O_i near the a-HfO2/1L-WSe2 interface, 0.1 Å into the monolayer WSe2 from interface 1, bonded to 1 Hf + 1 Se at charge 0, bonded to 3 Hf at charge -2 by HSE06+D3(BJ) (remark: one site in one model) → net spin magnetic moment in charge state -1 1 μ_B, O–Hf bond length, the shortest bond of the O atom, in charge state -1 1.932 Å, IAO charge on the oxygen atom (q = -1) -0.77 e, Hirshfeld spin on the main spin-bearing atom, O, q = -1 0.28 μ_B
an O vacancy near the interface of amorphous La2O3 on amorphous HfO2, 5.4 Å into the amorphous HfO2 from interface 1, at a site bonded to 3 Hf by HSE06 (remark: one site in one model) → net spin magnetic moment in charge state 0 0.00 μ_B, minimum Hf–Hf distance across the vacancy (q = 0) 3.12 Å
one Kr atom on free-standing monolayer 1H-MoS2 with a hole of one ring (three Mo and three S columns), physisorbed configuration by RPBE-D3(0) on r2SCAN+rVV10 geometries → total magnetic moment μ_tot (spin contribution) 0.00 μ_B
V_Ga near the interface of Al2O3 on Ga-terminated GaAs(001), 9.0 Å into the GaAs from interface 2, the lower cation-terminated (001) face of GaAs against Al2O3, at a site bonded to 4 As by HSE06 (remark: one site in one model; the defect moves or rebonds away from this site) → net spin magnetic moment in charge state +1 0.00 μ_B, minimum As–As distance across the vacancy (q = +1) 2.47 Å
interstitial O near the interface of HfO2/SiO2 on Si(110), 1.1 Å into the amorphous HfO2 from interface 3, the second interface of SiO2 with HfO2, bonded to 3 Hf + 1 O at charge 0, bonded to 2 Hf at charge -2 by HSE06 (remark: one site in one model) → net spin magnetic moment in charge state -1 1 μ_B, O–Hf bond length, the shortest bond of the O atom, in charge state -1 2.142 Å, IAO charge on the oxygen atom (q = -1) -0.62 e, Hirshfeld spin on the main spin-bearing atom, O, q = -1 0.52 μ_B
O vacancy near the interface of ZrO2/SiO2 on the (001) surface of Si, 4.7 Å from the second SiO2/ZrO2 interface, numbered 3, into amorphous ZrO2, 3 Zr bonded by HSE06 (remark: one site in one model; the defect moves or rebonds away from this site) → net spin magnetic moment in charge state +2 0.00 μ_B, minimum Zr–Zr distance across the vacancy (q = +2) 3.73 Å
Ga_Si point defect close to the interface of amorphous SiO2 on amorphous InGaZnO4, 1.3 Å from interface 1 in a-SiO2, coordinated by 4 O by HSE06 (remark: one site in one model) → net spin magnetic moment in charge state -1 0.00 μ_B, Ga–O bond length, the shortest bond of the Ga atom, in charge state -1 1.769 Å, IAO charge on the gallium atom (q = -1) 1.11 e
C on Si's site near the interface of nitrided SiO2 on the polar faces of 4H-SiC, d = 1.9 Å into a-SiO2 from interface #2, 4H-SiC(000-1) (C face)/SiO2 (nitrided), site CN = 4 (to O) by HSE06 (remark: one site in one model) → net spin magnetic moment in charge state +2 0.00 μ_B, C–O bond length, the shortest bond of the C atom, in charge state +2 1.272 Å, IAO charge on the carbon atom (q = +2) 0.81 e
S-for-N substitution at a threefold N bonded to three Ga, close to the interface between SiO2 and the polar faces of Al0.25Ga0.75N, 1.1 Å inside Al0.25Ga0.75N from interface 2, SiO2/Al0.25Ga0.75N on the (000-1) N face by HSE06 (remark: one site in one model) → net spin magnetic moment in charge state +1 1 μ_B, S–Ga bond length, the shortest bond of the S atom, in charge state +1 2.223 Å, IAO charge on the sulfur atom (q = +1) -0.14 e, Hirshfeld spin on the main spin-bearing atom, O, q = +1 0.75 μ_B
B on Si's site with added H near the interface of pseudomorphic Si0.75Ge0.25 on Si(001), 7.5 Å from interface 1 on the Si side by HSE06 (remark: one site in one model; the passivant doesn't stay bonded at the defect) → net spin magnetic moment in charge state -2 0.00 μ_B
O-site C with added H close to the a-HfO2/a-In3GaZn2O8 interface, within non-crystalline In3GaZn2O8, 2.5 Å from interface no. 1 by HSE06 (remark: one site in one model; the passivant doesn't stay bonded at the defect; its depth differs with its charge) → net spin magnetic moment in charge state +5 0.00 μ_B
Ge_i near the HfO2/SiO2/Si0.75Ge0.25(001) interface (Si0.75Ge0.25 strained to Si), 1.4 Å into the amorphous SiO2 from interface 4, the lower (001) face of Si0.75Ge0.25 against SiO2, bonded to 3 O at charge +2, bonded to 1 H + 1 O + 2 Si at charge 0 by HSE06 (remark: one site in one model; the defect moves or rebonds away from this site) → net spin magnetic moment in charge state 0 0.00 μ_B, Ge–H bond length, the shortest bond of the Ge atom, in charge state 0 1.513 Å, IAO charge on the germanium atom (q = 0) 0.40 e
one selenium atom on free-standing monolayer hexagonal BN with a 21.8° tilt boundary made of pentagons and heptagons, with B–B bonds, TS for traversing the defect, its two faces distinct once relaxed, one named upper by convention by r2SCAN+rVV10 (remark: bonds of the sheet break open) → total magnetic moment μ_tot (spin contribution) 0.00 μ_B
oxygen vacancy with incorporated chlorine near the interface between amorphous HfO2 and the amorphous SiO2 beneath it, within non-crystalline HfO2, 5.5 Å from interface no. 1 by HSE06 (remark: one site in one model) → net spin magnetic moment in charge state +2 1 μ_B, Cl–Hf bond length, the shortest bond of the Cl atom, in charge state +2 2.584 Å, IAO charge on the chlorine atom (q = +2) -0.18 e, Hirshfeld spin on the main spin-bearing atom, O, q = +2 0.68 μ_B
S vacancy decorated with 2 H atoms in the interfacial region of amorphous Al2O3 on monolayer MoS2, at a depth of 1.5 Å in single-layer MoS2 from interface 1 by HSE06+D3(BJ) (remark: one site in one model) → net spin magnetic moment in charge state +2 0.00 μ_B
Ga_As defect near the Al2O3-on-In0.5Ga0.5As(110) interface, interface 1, upper (110) surface of In0.5Ga0.5As adjoining Al2O3: site 5.1 Å within In0.5Ga0.5As, bonded to 2 Ga + 2 In by HSE06 (remark: one site in one model) → net spin magnetic moment in charge state +2 0.00 μ_B, closest-neighbor bond length of the Ga atom, to another Ga, charge state +2 2.468 Å, IAO charge on the gallium atom (q = +2) 0.09 e